rev-vdW-DF2 predicts that orthorhombic IrAl₂ (space group Pmmm) has a N(E) within ~0.2 eV of E_F of 0.310 states/eV per atom.
WC gives tetragonal WTi₅Sb₂ (space group P4̄m2) (remark: doubtful: the average over energy may be far from the value at the Fermi level itself, and can even change the other way) a N(E) within ~0.2 eV of E_F of 1.466 states/eV per atom.
LDA gives CrCo5 (space group P4/mmm) a N(E) within ~0.2 eV of E_F of 1.452 states/eV per atom, a spin polarization ratio near the Fermi energy of -32.35 % and a maximum local spin moment of 1.554 μB.
HSE06 predicts that tetragonal GaNi₂Mn (space group P4/mmm) (remark: doubtful: it relaxed to a cell whose proportions differ from the given one's by over 8%) has a N(E) within ~0.2 eV of E_F of 0.282 states/eV per atom, a spin polarization ratio near the Fermi energy of -10.50 % and a maximum local spin moment of 4.106 μB. When GaNi2Mn (L2_1, Fm-3m) is measured, the ordered moment is 3.86 μB (for Mn).
r2SCAN gives hexagonal CoWP (space group P6̄2m) a N(E) within ~0.2 eV of E_F of 0.587 states/eV per atom.
r2SCAN gives Ba2HgGe (space group Fm-3m) (on the lattice of Sr2HgGe) a N(E) within ~0.2 eV of E_F of 0.069 states/eV per atom.
r2SCAN gives orthorhombic NiPt₅Si₃ (space group Amm2) a N(E) within ~0.2 eV of E_F of 0.208 states/eV per atom.
PBEsol gives B19 PtTi (space group Pmma) (under biaxial strain of +1% in the (001) plane) a N(E) within ~0.2 eV of E_F of 1.020 states/eV per atom, an average Fermi velocity of 3.336 10⁵ m/s, a strain energy per atom of 3.860 meV per atom and a direction-averaged in-plane stress σ_ip (positive for tension) of 3.848 GPa.
r2SCAN+SOC predicts that trigonal Al₂CuAg₃ (space group P3m1) has a N(E) within ~0.2 eV of E_F of 0.249 states/eV per atom.
LDA gives HfSn2Se6 (space group R-3) (at 2 GPa) a N(E) within ~0.2 eV of E_F of 0.195 states/eV per atom.
PBEsol gives orthorhombic Cr₃VB₂ (space group Fmm2) (+0.8% strain applied along the [001] axis) a N(E) within ~0.2 eV of E_F of 0.830 states/eV per atom, a strain energy per atom of 0.831 meV per atom and a stress along the uniaxial loading direction (positive for tension) of 3.522 GPa.
LDA+SOC predicts that cubic AgSeF₆ (space group Fm3̄m) (fixed AgTeF₆ cell) has a N(E) within ~0.2 eV of E_F of 0.200 states/eV per atom.